Q: What does r²SCAN ΔSCF on r²SCAN+rVV10 geometries give for a surface Hf atom (bonded to 6 O, and to O of the adsorbate; 1.2 Å below the adsorbate-free surface's top heavy atom) beside intact adsorbed RuO4 on clean (001) face of HfO2 in the monoclinic phase (adsorbed at a surface density of 0.95 × 10¹⁴ per cm²) (remark: its lab check passed, but had no case like this; the surface is metastable, as it has a lower form; a bond of the surface opens; less sure for a transition metal in a compound)?
A: The binding energy offset of the hafnium 4f7/2 photoemission peak from the substrate's own peak is -0.13 eV, the Hf 4f7/2 core-level shift excluding final-state screening, relative to the same line of the substrate is -0.23 eV and the Hf 4f7/2 final-state shift vs. the substrate line is 0.10 eV.

Q: What does RPBE//rev-vdW-DF2 give for the reaction CH3C* → CH3* + C* on Al-terminated NiAl(100) (remark: not checked against measurements)?
A: The ΔE of reaction with adsorbates at infinite separation is -0.47 eV.

Task: estimate the RPBE on r²SCAN geometries result for B on Ti's site in amorphous Ti42Si8N50 (mean over sites) (remark: not checked against measurements; a learned potential made the glass; some hops differ from the host atom's; only 2 sites gave a value; sites were chosen for an easy hop of the host's atom).
Answer: impurity–vacancy binding energy with a neighboring V_Ti (positive values mean attraction) 0.22 eV and activation energy offset from titanium self-diffusion by vacancy hopping (migration energy difference minus vacancy binding energy) -0.66 eV

Task: estimate the r2SCAN result for zinc sulfide (ZnS) (space group No. 216) (tensile loading in the [110] direction, uniaxial stress state).
Answer: true stress σ at a tensile strain of 1% 0.98 GPa, true stress σ at a tensile strain of 2.5% 2.35 GPa, true stress σ at a tensile strain of 5% 4.43 GPa, true stress σ at a tensile strain of 7.5% 6.27 GPa, true stress σ at a tensile strain of 10% 7.84 GPa and true stress σ at a tensile strain of 12.5% 9.17 GPa

Task: estimate the PBE0-D3(BJ)//ωB97X-D3(BJ) result for the reactant complex of the gas-phase protolysis Ni(EtCp)2 + N2H4 → Ni(NH2NH)(EtCp) + EtCpH (triplet; EtCpH: 1-ethylcyclopentadiene) (remark: not checked against measurements).
Answer: enthalpy minus the summed enthalpies of the isolated reactants, all at 298 K -14.3 kJ/mol

Task: estimate the HSE06 on r²SCAN geometries result for an O atom (bonded to 1 In and 3 Zn; 3.92 Å from the defect) at an O vacancy with one H 4.6 Å away (charge -1; as H on metal; the missing O was bonded to 3 In and 1 Zn; the metals nearest to the vacant site are In at 1.7 Å, In at 2.3 Å, In at 2.5 Å, In at 2.5 Å and Zn at 3.5 Å) in amorphous In-Zn mixed oxide with a molar In-to-Zn ratio of 1:1 (remark: such values missed their lab check; a learned potential made the glass; it may ionize in a larger cell; metals trap two of the electrons, and in HSE06 such forms are almost never as stable as charge +1; the sign means little, as η is near 1).
Answer: ¹⁷O QCC (C_Q) -2.58 MHz

Task: estimate the r²SCAN with semicore states result for an In atom (bonded to 5 O at 2.02 to 2.22 Å) in amorphous In-Zn mixed oxide with a molar In-to-Zn ratio of 2:1 (quenched structure 4, no defects) (remark: such values missed their lab check, which had only other elements; a learned potential made the glass).
Answer: ¹¹⁵In quadrupolar coupling constant C_Q -226 MHz

Q: What does optB88-vdW//rev-vdW-DF2 give for CH2OH adsorbed on Rh(100) (remark: the same calculation in rev-vdW-DF2 missed its lab check)?
A: The reaction energy to form it from the gases CH4, H2O and H2 is 0.76 eV.